rev-vdW-DF2 predicts that solid In3(C2H6Sb)3(Me)6 (C2H6Sb has SMILES [CH3][Sb-][CH3]) (molecular crystal in the P21/c structure, primitive cell of 4 formula units) (remark: this method missed its lab check on differences between like compounds; melting and decomposition are ignored; this method overstates metal-organics' vapor pressures, on average over tenfold; a very soft mode may overstate the entropy and pressure; this functional's sublimation energies depend on the pseudopotentials) has a log₁₀(P_sat/Pa) at 50 °C of -1.2.

r2SCAN+rVV10//rev-vdW-DF2 gives solid C7H20BNSi (SMILES [BH3-][N+]1([Si](C)(C)C)CCCC1) (molecular crystal in the P21/c structure, primitive cell of 4 formula units) (remark: the same calculation in rev-vdW-DF2 missed its lab check on differences between like compounds; melting and decomposition are ignored) a log₁₀(P_sat/Pa) at 25 °C of -0.8, a log₁₀(P_sat/Pa) at 50 °C of 0.5, a log₁₀(P_sat/Pa) at 100 °C of 2.6, a log₁₀(P_sat/Pa) at 150 °C of 4.1 and a sublimation temperature at 1 Torr vapor pressure of 361 K.

rev-vdW-DF2 gives the V(C5H5)2 crystal (molecular crystal in the P21/c structure, primitive cell of 2 formula units) (remark: this method missed its lab check on differences between like compounds; melting and decomposition are ignored; this method overstates metal-organics' vapor pressures, on average over tenfold; this functional's sublimation energies depend on the pseudopotentials) a log₁₀(P_sat/Pa) at 0 °C of -0.6.

r2SCAN+rVV10//rev-vdW-DF2 gives solid VF5 (chain structure, space group Pnma, 8 formula units per primitive cell) (remark: the same calculation in rev-vdW-DF2 missed its lab check on differences between like compounds; melting and decomposition are ignored) a log₁₀(P_sat/Pa) at -175 °C of -18.9, a log₁₀(P_sat/Pa) at -125 °C of -7.5, a log₁₀(P_sat/Pa) at -75 °C of -1.9, a log₁₀(P_sat/Pa) at 25 °C of 3.5 and a sublimation temperature at 1 Torr vapor pressure of 264 K.

r2SCAN+rVV10//rev-vdW-DF2 predicts that solid Os(C5H4Br)(C5H5) (C5H4Br has SMILES Brc1ccc[cH-]1) (hypothetical molecular crystal built by substitution into the Ru analogue's structure, P21/m, 2 f.u. per primitive cell) (remark: the same calculation in rev-vdW-DF2 missed its lab check on differences between like compounds; melting and decomposition are ignored) has a log₁₀(P_sat/Pa) at 25 °C of -2.0, a log₁₀(P_sat/Pa) at 50 °C of -0.6, a log₁₀(P_sat/Pa) at 100 °C of 1.6, a log₁₀(P_sat/Pa) at 150 °C of 3.2 and a sublimation temperature at 1 Torr vapor pressure of 389 K.

r2SCAN+rVV10//rev-vdW-DF2 gives the BiBr3 crystal (layer structure, SG C2/m, 2 f.u./primitive cell) (remark: the same calculation in rev-vdW-DF2 missed its lab check on differences between like compounds; melting and decomposition are ignored) a log₁₀(P_sat/Pa) at 25 °C of -8.5, a log₁₀(P_sat/Pa) at 250 °C of 1.3, a log₁₀(P_sat/Pa) at 300 °C of 2.4, a log₁₀(P_sat/Pa) at 350 °C of 3.3 and a sublimation temperature at 1 Torr vapor pressure of 559 K.

r2SCAN-D4//rev-vdW-DF2 predicts that solid Ti(C4H12AsClN2)(NMe2)Cl3 (C4H12AsClN2 has SMILES CN(C)[As](Cl)N(C)C) (molecular crystal in the P21/c structure, primitive cell of 4 formula units) (remark: the same calculation in rev-vdW-DF2 missed its lab check on differences between like compounds; melting and decomposition are ignored; this method overstates metal-organics' vapor pressures, on average over tenfold) has a log₁₀(P_sat/Pa) at 25 °C of -3.0, a log₁₀(P_sat/Pa) at 125 °C of 1.9, a log₁₀(P_sat/Pa) at 175 °C of 3.5, a log₁₀(P_sat/Pa) at 225 °C of 4.8 and a sublimation temperature at 1 Torr vapor pressure of 404 K.

r2SCAN+rVV10//rev-vdW-DF2 gives solid Mg2(C9H20NSi)4 (C9H20NSi has SMILES C[Si](C)(C)[N-]C1CCCCC1) (P-1 molecular crystal with 1 formula unit in the primitive unit cell) (remark: the same calculation in rev-vdW-DF2 missed its lab check on differences between like compounds; melting and decomposition are ignored; a very soft mode may overstate the entropy and pressure) a log₁₀(P_sat/Pa) at 25 °C of -14.7, a log₁₀(P_sat/Pa) at 225 °C of -0.2, a log₁₀(P_sat/Pa) at 275 °C of 1.8, a log₁₀(P_sat/Pa) at 325 °C of 3.4 and a sublimation temperature at 1 Torr vapor pressure of 558 K.

rev-vdW-DF2 predicts that solid Al2(C7H17N2O)2(Me)4 (C7H17N2O has SMILES CN(C)CC([O-])CN(C)C) (molecular crystal, space group P-1, 1 formula unit per primitive cell, hypothetical packing copied from the In analogue, an ordered model of a disordered crystal) (remark: this method missed its lab check on differences between like compounds; melting and decomposition are ignored; this method overstates metal-organics' vapor pressures, on average over tenfold; this functional's sublimation energies depend on the pseudopotentials) has a log₁₀(P_sat/Pa) at 25 °C of -3.9, a log₁₀(P_sat/Pa) at 75 °C of -0.6, a log₁₀(P_sat/Pa) at 125 °C of 1.8, a log₁₀(P_sat/Pa) at 175 °C of 3.7 and a sublimation temperature at 1 Torr vapor pressure of 406 K.

rev-vdW-DF2 predicts that solid Ti2(C8H14NO2)2(OiPr)6 (C8H14NO2 has SMILES COCCN=C(C)C=C(C)[O-]) (1-formula-unit primitive cell of a hypothetical P-1 molecular crystal, packed as in the analogous Zr compound) (remark: this method missed its lab check on differences between like compounds; melting and decomposition are ignored; this method overstates metal-organics' vapor pressures, on average over tenfold; a very soft mode may overstate the entropy and pressure; this functional's sublimation energies depend on the pseudopotentials) has a log₁₀(P_sat/Pa) at 0 °C of -2.6, a log₁₀(P_sat/Pa) at 25 °C of -0.4, a log₁₀(P_sat/Pa) at 50 °C of 1.4, a log₁₀(P_sat/Pa) at 100 °C of 4.2 and a sublimation temperature at 1 Torr vapor pressure of 335 K.

PBE0-D4//rev-vdW-DF2 gives solid CB4F6O (SMILES [O+]#C[B-](B(F)F)(B(F)F)B(F)F) (molecular crystal in the P21/c structure, primitive cell of 8 formula units) (remark: the same calculation in rev-vdW-DF2 missed its lab check on differences between like compounds; melting and decomposition are ignored) a log₁₀(P_sat/Pa) at -75 °C of -0.9, a log₁₀(P_sat/Pa) at -25 °C of 2.5, a log₁₀(P_sat/Pa) at 25 °C of 4.8 and a sublimation temperature at 1 Torr vapor pressure of 241 K.

rev-vdW-DF2 predicts that solid Hf(C6H10NO2)2(OtBu)2 (C6H10NO2 has SMILES CC([O-])=CC(=O)N(C)C) (hypothetical molecular crystal built by substitution into the Ti analogue's structure, C2/c, 2 f.u. per primitive cell) (remark: this method missed its lab check on differences between like compounds; melting and decomposition are ignored; this method overstates metal-organics' vapor pressures, on average over tenfold; a very soft mode may overstate the entropy and pressure; this functional's sublimation energies depend on the pseudopotentials) has a log₁₀(P_sat/Pa) at 25 °C of -5.1, a log₁₀(P_sat/Pa) at 75 °C of -1.3, a log₁₀(P_sat/Pa) at 125 °C of 1.6, a log₁₀(P_sat/Pa) at 175 °C of 3.8 and a sublimation temperature at 1 Torr vapor pressure of 409 K.